First-principles data

formula; symmetry; system; theory; remark; result
a-SiO2 (4.1 Si-CH3/nm²); -; "O atom (in C4H8O; bonded to C, and to Si of the surface) of reacted butanal (turned into C5H11O (with CH3 from the slab, on Si)), coverage 0.69 per nm²"; HSE06 ΔSCF on r2SCAN+rVV10 geometries; "not checked against measurements; one small patch, and a learned potential made the glass; other products may be lower"; core-level O 1s binding-energy shift (relative to O bonded to C in gaseous butanal) -1.51 eV
InGaZnO4 in a low-density amorphous state at 5.53 g/cm³; -; O atom (neighbours Ga at 1.83 Å (which has 5 O), In at 2.11 Å (6 O), In at 2.13 Å (5 O)), defect-free, quenched sample 2; HSE06 ΔSCF on r2SCAN geometries; "not checked against measurements; a learned potential made the glass"; O 1s core-level shift (CLS) from the mean O binding energy in the pristine film -0.49 eV
rutile stannic oxide; P42/mnm; oxygen interstitial (O_{i}), charge 0, atom: O with 3 Sn at 2.05 to 2.10 Å and 1 O at 2.56 Å, 2.6 Å from the defect; PBEsol ΔSCF on r2SCAN geometries; such values missed their lab check; ΔBE(O 1s) vs. defect-free bulk -0.17 eV
Al2O3 (amorphous, 7.2 surface OH per nm²); -; "O atom (in CHO2; bonded to C, and to Al of the surface) of reacted HCOOH (split into CHO2 (on Al) and H (on O)), coverage 0.90 per nm²"; HSE06 ΔSCF on r2SCAN+rVV10 geometries; "not checked against measurements; one small patch, and a learned potential made the glass; the surface is metastable, as it has a lower form; other products may be lower"; chemical shift ΔE_b of the oxygen 1s binding energy relative to oxygen bonded to carbon in HCOOH vapour -1.13 eV
pristine RuAl (110) facet; -; "O atom (bonded to C; one of 3 alike) of intact adsorbed dicobalt hexacarbonyl tert-butylacetylene, coverage 1.00 per nm²"; RPBE ΔSCF on r2SCAN+rVV10 geometries; "not checked against measurements; at best metastable, as a reacted form is lower"; core-level O 1s binding-energy shift (relative to O bonded to C in gaseous CCTBA, after adding the adsorbate-free surface's work function) -1.90 eV
film of HfO2 on nitrided-SiO2/Si(001); -; "O atom (bonded to 1 Si at 1.63 Å and 2 Hf at 2.26 to 2.30 Å; 1.8 Å into the amorphous SiO2 from the SiO2/HfO2 interface nearest the channel's upper face) in a stack"; PBEsol ΔSCF on HSE06 geometries; "atoms' shifts narrowly missed their lab check; one small model of the interface"; "O 1s CLS (ref. mean BE inside a-SiO2 on the upper channel surface) -0.92 eV; initial-state component of the O 1s binding-energy shift, referenced to the average peak position inside the a-SiO2 on the channel's top surface -0.33 eV; screening contribution to the O 1s binding-energy shift, referenced to the average inside the amorphous SiO2 on top of the channel -0.59 eV"
interface model of monoclinic HfO2(001) on a-SiO2; -; "O atom (bonded to 3 Hf at 2.06 to 2.16 Å; 3.5 Å from the defect's centre; 3.1 Å into the monoclinic HfO2 from the interface) at an O vacancy with added 2 H (charge +2; 0.9 Å into the monoclinic HfO2 from the interface) in a stack"; HSE06 ΔSCF; "atoms' shifts narrowly missed their lab check; one small model of the interface"; O 1s binding energy shift with respect to the same atom without the defect 0.59 eV
monoclinic HfO2; P21/c; vacancy of O, charge 0, on the O site with 4 Hf at 2.14 to 2.25 Å, atom: O with 4 Hf at 2.11 to 2.29 Å, 2.5 Å from the defect; PBEsol ΔSCF on r2SCAN geometries; such values missed their lab check; "O 1s core-level shift relative to the same site in the perfect crystal 0.08 eV; O 1s core-level binding energy shift relative to the average over O sites in the perfect crystal 0.32 eV"
hydroxylated hexagonal La2O3(0001) (10.0 OH/nm²); -; "surface O atom (bonded to 2 La, and to Hf of the adsorbate; 0.2 Å below the adsorbate-free surface's top heavy atom; one of 2 alike) beside the adsorbed product of the step O-H* + O-Hf(NEtMe)3* → (O)2Hf(NEtMe)2* + HNEtMe (earlier: Hf(NEtMe)4 binds at O-H and loses NEtMe as HNEtMe), coverage 0.83 per nm²"; PBEsol ΔSCF on r2SCAN+rVV10 geometries; "its lab check passed, but had no case like this; one of several forms of this termination; the surface is metastable, as it has a lower form; the substrate's O line converged slowly; the product may have lower forms; a little less sure, as it converged slowly"; O 1s core-level shift with respect to the substrate line 0.35 eV
amorphous In-Ga-Zn-O (In:Ga:Zn = 5:1:6); -; O atom (neighbours Zn at 2.05 Å (which has 4 O), In at 2.08 Å (5 O), In at 2.17 Å (6 O), In at 2.18 Å (6 O)), defect-free, quenched sample 1; r2SCAN ΔSCF; "not checked against measurements; a learned potential made the glass"; O 1s core-level shift (CLS) from the mean O binding energy in the pristine film 0.00 eV
monoclinic HfO2(010) between Pt(111) electrodes; -; "O atom (bonded to 3 Hf at 2.04 to 2.08 Å; 3.8 Å into the monoclinic HfO2(010) from the electrode's outer plane) in a stack"; LAK ΔSCF on r2SCAN geometries; "atoms' shifts narrowly missed their lab check; one small model of the interface; the shift's zero is unsure by a few tenths of an eV"; O 1s core-level shift with respect to the mean binding energy 3–5.5 Å from the metal in m-HfO2(010) -0.31 eV
non-crystalline HfO2 layer over a non-crystalline InGaZnO4 underlayer; -; "O atom (bonded to 3 Ga at 1.87 to 1.92 Å; 3.0 Å from the defect's centre; 4.6 Å into the amorphous InGaZnO4 from the interface) at an O vacancy (charge +2; 6.5 Å into the amorphous InGaZnO4 from the interface) in a stack"; PBEsol ΔSCF on HSE06 geometries; "atoms' shifts narrowly missed their lab check; one small model of the interface"; "core-level shift (CLS) of O 1s from its mean binding energy inside the pristine (defect-free) amorphous InGaZnO4 1.19 eV; initial-state contribution to the O 1s core-level shift relative to the mean line position inside defect-free amorphous InGaZnO4 0.96 eV; final-state shift ΔE_FS(O 1s) vs. the mean line inside a-InGaZnO4 without the defect 0.23 eV"
amorphous In-Ga-Zn-O (In:Ga:Zn = 1:1:2); -; O atom (neighbours Ga at 1.83 Å (which has 4 O), Zn at 1.87 Å (4 O), Zn at 1.93 Å (4 O)), defect-free, quenched sample 4; HSE06 ΔSCF on r2SCAN geometries; "not checked against measurements; a learned potential made the glass"; O 1s core-level shift (CLS) from the mean O binding energy in the pristine film 0.02 eV
(-111)-oriented monoclinic ZrO2 after surface hydroxylation (4.5 × 10¹⁴ OH/cm² in bridging sites); -; "O atom (in C9H17N2O3Zr; bonded to O and C; one of 2 alike) of the adsorbed product of the step O-Zr(C5H5)(NMe2)2* + O3 → O-Zr(NMe2)2(C5H5O3)* (earlier: ZrCp(NMe2)3 binds at O-H and loses NMe2 as HNMe2), coverage 0.75 per nm²"; HSE06 ΔSCF on r2SCAN+rVV10 geometries; "not checked against measurements; the product may have lower forms; less sure, as electrons probably drifted into a level that the hole pulls down"; O 1s core-level shift (CLS) from O bonded to O in the free O3 molecule -3.55 eV
a-HfO2/a-SiO2 between TiN(001) electrodes with 1.7 extra O atoms per nm²; -; "O atom (bonded to 1 Si at 1.65 Å and 2 Hf at 2.12 to 2.35 Å; bonded to the added Si; 4.4 Å into the amorphous HfO2 from the electrode's outer plane) at Si on Hf's site (3.4 Å into the amorphous HfO2 from the electrode's outer plane) in a stack"; LAK ΔSCF on r2SCAN geometries; "atoms' shifts narrowly missed their lab check; one small model of the interface; includes a wider rearrangement of the stack"; O 1s binding energy shift with respect to the same atom without the defect 1.16 eV
amorphous In-Ga-Zn-O (In:Ga:Zn = 1:1:4); -; "O atom (of a hydroxyl; neighbours Zn at 2.07 Å (which has 4 O), In at 2.22 Å (5 O); H at 0.998 Å; 1.0 Å from the defect) at interstitial H (charge +1; as a hydroxyl; nearest metals Zn at 2.5 Å, In at 2.6 Å, Ga at 2.7 Å, In at 2.8 Å and Zn at 2.9 Å)"; HSE06 ΔSCF on r2SCAN geometries; "a learned potential made the glass; without the cell's charged background, about 0.2 eV higher per unit of positive charge"; O 1s core-level shift (CLS) from the mean O binding energy in the pristine film 0.24 eV
pristine TiN (100) facet; -; "O atom (in C5H2F5O2; bonded to C, and to Ti of the surface; accepting an H bond from O) of reacted hexafluoroacetylacetone (enol) (split into C5H2F5O2 (on Ti) and F (on Ti)), coverage 0.86 per nm²"; r2SCAN ΔSCF on r2SCAN+rVV10 geometries; "not checked against measurements; other products may be lower"; "core-level O 1s binding-energy shift (relative to O bonded to C in gaseous Hhfac, after adding the adsorbate-free surface's work function) -4.15 eV; initial-state part of the O 1s shift (relative to O bonded to C in gaseous Hhfac, after adding the adsorbate-free surface's work function) -2.00 eV; final-state (screening) part of the O 1s shift (relative to O bonded to C in gaseous Hhfac, after adding the adsorbate-free surface's work function) -2.15 eV"
amorphous HfO2/monolayer WS2 stack; -; "O atom (bonded to 3 Hf at 2.15 to 2.31 Å; 0.0 Å from the defect's centre; 2.0 Å into the amorphous HfO2 from the interface) at an O dangling bond (backed by three Hf) (charge -1; 2.0 Å into the amorphous HfO2 from the interface) in a stack"; PBEsol ΔSCF on HSE06+D3(BJ) geometries; "atoms' shifts narrowly missed their lab check; one small model of the interface"; "core-level shift (CLS) of O 1s from its mean binding energy inside the pristine (defect-free) amorphous HfO2 -0.67 eV; initial-state contribution to the O 1s core-level shift relative to the mean line position inside defect-free amorphous HfO2 -0.44 eV; final-state shift ΔE_FS(O 1s) vs. the mean line inside a-HfO2 without the defect -0.23 eV"
amorphous In-Ga-Zn oxide (In:Ga:Zn = 2:1:2); -; "O atom (of a hydroxyl; neighbours In at 2.12 Å (which has 6 O), Zn at 2.15 Å (5 O), In at 2.34 Å (6 O); H at 1.005 Å; 1.0 Å from the defect) at interstitial H (charge +1; as a hydroxyl; nearest metals In at 2.5 Å, In at 2.7 Å, In at 2.8 Å, Zn at 2.8 Å and In at 2.9 Å)"; r2SCAN ΔSCF; "a learned potential made the glass; includes a lasting rearrangement of the glass; without the cell's charged background, about 0.2 eV higher per unit of positive charge"; O 1s core-level shift (CLS) from the mean O binding energy in the pristine film 0.97 eV
SiO2-on-silicon system with (001) substrate orientation; -; "O atom (bonded to 3 Si at 1.76 to 1.85 Å; 1.8 Å from the defect's centre; 4.3 Å into the amorphous SiO2 from the interface) at a Si dangling bond (backed by three O) (charge +1; 3.4 Å into the amorphous SiO2 from the interface) in a stack"; r2SCAN ΔSCF on HSE06 geometries; "atoms' shifts narrowly missed their lab check; one small model of the interface"; core-level shift (CLS) of O 1s from its mean binding energy inside the pristine (defect-free) amorphous SiO2 2.68 eV
non-crystalline Al2O3 layer over a non-crystalline InGaZn4O7 underlayer; -; "O atom (bonded to 1 Ga at 1.88 Å, 2 Zn at 1.99 to 2.13 Å and 1 Al at 2.04 Å; 2.9 Å from the defect's centre; 2.1 Å into the amorphous InGaZn4O7 from the interface) at N on O's site with added H (charge 0; 1.7 Å into the amorphous InGaZn4O7 from the interface) in a stack"; HSE06 ΔSCF; "atoms' shifts narrowly missed their lab check; one small model of the interface; a lower structure may be missing"; core-level shift (CLS) of O 1s from its mean binding energy inside the pristine (defect-free) amorphous InGaZn4O7 0.80 eV
SiO2 on the Si3N4 substrate; -; "O atom (bonded to 3 Si at 1.69 to 1.75 Å; 4.0 Å from the defect's centre; 0.4 Å into the amorphous SiO2 from the interface) at an O vacancy (charge +2; 2.7 Å into the amorphous SiO2 from the interface) in a stack"; PBEsol ΔSCF on HSE06 geometries; "atoms' shifts narrowly missed their lab check; one small model of the interface"; "O 1s binding energy shift with respect to the same atom without the defect 3.12 eV; contribution of initial-state effects to the oxygen 1s XPS shift compared with the same atom without the defect 3.24 eV; final-state relaxation contribution to the O 1s BE shift vs. the same atom with no defect -0.12 eV"
amorphous In-Ga-Zn-O (In:Ga:Zn = 5:1:3); -; "O atom (of a hydroxyl; neighbours In at 2.18 Å (which has 6 O), In at 2.19 Å (6 O), In at 2.27 Å (5 O); H at 0.984 Å; 0.98 Å from the defect) at interstitial H (charge +1; as a hydroxyl; nearest metals In at 2.3 Å, In at 2.5 Å, In at 2.6 Å, Ga at 2.6 Å and In at 3.2 Å)"; LAK ΔSCF on r2SCAN geometries; "a learned potential made the glass; without the cell's charged background, about 0.2 eV higher per unit of positive charge"; O 1s core-level shift (CLS) from the mean O binding energy in the pristine film 2.19 eV
zirconium orthosilicate; I41/amd; aluminum-on-silicon substitution (AlSi), charge -1, atom: O with 1 Al at 1.73 Å and 2 Zr at 2.04 to 2.20 Å, 1.7 Å from the defect; PBEsol ΔSCF on r2SCAN geometries; such values missed their lab check; ΔBE(O 1s) vs. defect-free bulk -1.09 eV
amorphous indium-zinc oxide (1:1 In:Zn); -; "O atom (of a hydroxyl; neighbours Zn at 2.11 Å (which has 5 O), In at 2.19 Å (6 O), In at 2.40 Å (6 O); H at 0.972 Å; 0.97 Å from the defect) at interstitial H (charge -1; as a hydroxyl; nearest metals Zn at 2.2 Å, Zn at 2.4 Å, In at 2.6 Å, In at 2.6 Å and In at 2.7 Å)"; HSE06 ΔSCF on r2SCAN geometries; "a learned potential made the glass; metals trap two of the electrons, and in HSE06 such forms are almost never as stable as charge +1; includes a lasting rearrangement of the glass; without the cell's charged background, about 0.2 eV higher per unit of positive charge"; O 1s core-level shift (CLS) from the mean O binding energy in the pristine film 0.46 eV
NiSi(010) (clean surface, Pnma indexing, b = shortest axis); -; O atom (bonded to N, and to Si of the surface) of intact adsorbed N2O, coverage 0.89 per nm²; r2SCAN ΔSCF on r2SCAN+rVV10 geometries; "not checked against measurements; the thin slab distorts; the surface is metastable, as it has a lower form; at best metastable, as a reacted form is lower; a bond of the surface opens"; "O 1s binding energy plus the adsorbate-free surface's work function minus the 1s binding energy of O bonded to N in gaseous N2O -6.02 eV; O 1s XPS shift due to initial-state effects, relative to N-bound O in N2O vapor, after adding the work function of the surface without adsorbate -1.47 eV; final-state relaxation contribution to the O 1s chemical shift from oxygen bonded to nitrogen in the free N2O molecule, vacuum-referenced by adding the adsorbate-free surface's work function -4.55 eV"
amorphous In-Zn oxide (In:Zn = 2:1); -; "O atom (neighbours In at 2.09 Å (which has 4 O), In at 2.18 Å (5 O), In at 2.21 Å (6 O), In at 2.26 Å (5 O); 2.44 Å from the defect) at an O vacancy holding one H (charge +1; as H on metal; the missing O was bonded to 4 In; nearest metals In at 2.1 Å, In at 2.2 Å, In at 2.6 Å, In at 3.0 Å and In at 3.5 Å)"; HSE06 ΔSCF on r2SCAN geometries; "not checked against measurements; a learned potential made the glass; without the cell's charged background, about 0.2 eV higher per unit of positive charge"; O 1s core-level shift (CLS) from the mean O binding energy in the pristine film 0.62 eV
amorphous In-Zn oxide (In:Zn = 1:3); -; "O atom (of a hydroxyl; neighbours Zn at 1.96 Å (which has 4 O), In at 2.08 Å (5 O); H at 0.976 Å; 0.98 Å from the defect) at interstitial H (charge -1; as a hydroxyl; nearest metals Zn at 2.4 Å, Zn at 2.4 Å, In at 2.5 Å, In at 2.6 Å and Zn at 3.4 Å)"; r2SCAN ΔSCF; "a learned potential made the glass; it may ionize in a larger cell; metals trap two of the electrons, and in HSE06 such forms are almost never as stable as charge +1; without the cell's charged background, about 0.2 eV higher per unit of positive charge"; O 1s core-level shift (CLS) from the mean O binding energy in the pristine film 0.80 eV
Al2O3 on GaAs(001) with Ga termination; -; "O atom (bonded to 4 Al at 1.82 to 1.94 Å; 5.8 Å into the amorphous Al2O3 from the interface) in a stack"; PBEsol ΔSCF on HSE06 geometries; "atoms' shifts narrowly missed their lab check; one small model of the interface"; "O 1s binding energy shift relative to the average inside the amorphous Al2O3 0.61 eV; initial-state O 1s CLS (vs. a-Al2O3 interior average) 0.59 eV; O 1s final-state shift vs. the mean BE inside the a-Al2O3 layer 0.02 eV"
non-crystalline Al2O3 layer over a non-crystalline InGa3Zn2O8 underlayer; -; "O atom (bonded to 1 H at 0.98 Å, 1 Al at 1.84 Å and 1 Ga at 1.88 Å; bonded to the added H; 0.2 Å into the amorphous InGa3Zn2O8 from the interface) at an O vacancy with added 2 H (charge +4; 0.7 Å into the amorphous InGa3Zn2O8 from the interface) in a stack"; PBEsol ΔSCF on HSE06 geometries; "atoms' shifts narrowly missed their lab check; one small model of the interface; includes a wider rearrangement of the stack; the passivant doesn't stay bonded at the defect"; "O 1s binding energy shift with respect to the same atom without the defect 2.47 eV; contribution of initial-state effects to the oxygen 1s XPS shift compared with the same atom without the defect 1.89 eV; final-state relaxation contribution to the O 1s BE shift vs. the same atom with no defect 0.58 eV"
clean (0001) surface of ruthenium; -; "O atom (bonded to C, and to Ru of the surface; accepting an H bond from O) of intact adsorbed acetylacetone (enol), coverage 0.99 per nm²"; RPBE ΔSCF on r2SCAN+rVV10 geometries; not checked against measurements; core-level O 1s binding-energy shift (relative to O bonded to C in gaseous Hacac, after adding the adsorbate-free surface's work function) -1.15 eV
bare NiAl(110); -; O atom (bonded to H and C) of intact adsorbed EtCOOH, coverage 1.08 per nm²; RPBE ΔSCF on r2SCAN+rVV10 geometries; not checked against measurements; core-level O 1s binding-energy shift (relative to O bonded to H and C in gaseous EtCOOH, after adding the adsorbate-free surface's work function) -1.70 eV